[EAM (force field)] Ag3Au (Cmmm), uniaxial [001] strain of +3%, laterally clamped: strain energy = 7.185 meV per atom, uniaxial stress σ (positive in tension) = 4.226 GPa
[RPBE] Zr3HfN4 (P4/mmm), biaxial ε∥ = -2.4%, (001) plane (remark: doubtful: it includes the strain energy of another functional's geometry): strain energy = 42.12 meV per atom
[PBEsol+D3(BJ)] chalcopyrite CuGaSe2 (I-42d), +0.5% uniaxial strain along [001]: strain energy = 0.086 meV per atom, uniaxial stress σ (positive in tension) = 0.252 GPa
[PBE] SnHf4GeSi2O16 (P-4m2), biaxial ε∥ = -0.75%, (001) plane: strain energy = 1.616 meV per atom, average of the two in-plane principal stresses (tension taken as positive) = -2.626 GPa
[SevenNet-l3i5 (machine-learned potential)] TaZrCN (P4/mmm), uniaxially strained by +1.6% along [001]: strain energy = 3.958 meV per atom, uniaxial stress σ (positive in tension) = 6.558 GPa
[SevenNet-l3i5 (machine-learned potential)] Ga2In2SeTe3 (Fmm2), applied [010]–[100] shear of +1.8%: strain energy = -0.017 meV per atom, shear stress = 0.014 GPa
[PBEsol] Ga2MgGeN4 (I-4), biaxial ε∥ = +1.5%, (001) plane: strain energy = 3.581 meV per atom, average of the two in-plane principal stresses (tension taken as positive) = 3.252 GPa
[PET-MAD-S 1.6 (machine-learned potential)] SnGe3O8 (Pmmm), +3% biaxial strain in the (001) plane, other dimensions held: strain energy = 34.84 meV per atom, average of the two in-plane principal stresses (tension taken as positive) = 17.13 GPa
[PBEsol] ScLiAs2O7 (C2), uniaxially strained by -1.2% along [100]: strain energy = 0.630 meV per atom, uniaxial stress σ (positive in tension) = -1.118 GPa
[PET-OMAD-S (machine-learned potential)] Zn2HgMgO4 (P3m1), applied [0001]–[1-100] shear of +2.25%: strain energy = 0.476 meV per atom, shear stress = 0.507 GPa
[PBE] Bi7Sb (R3m), uniaxially strained by +1% along [0001]: strain energy = 0.245 meV per atom, uniaxial stress σ (positive in tension) = 0.220 GPa
[rigid-ion Morse (force field)] rhombohedral TiBaO3, biaxial ε∥ = -3%, (0001) plane (remark: doubtful): strain energy = 29.62 meV per atom, average of the two in-plane principal stresses (tension taken as positive) = -13.05 GPa